formula	symmetry	functional	result
C14Cl2F8	P21/c	HSE06	calculated smallest direct band-gap energy Eg,dir 2.33 eV
In₃Ir₂	P3̄m1	G₀W₀@r2SCAN	τe at 2 eV (G₀W₀) 8.2 fs; G₀W₀ IMFP for 2 eV electrons 5.8 nm; G₀W₀ IMFP for 5 eV electrons 2.64 nm; τh at 2 eV (G₀W₀) 3.8 fs; G0W0 hole inelastic mean free path at 2 eV 1.0 nm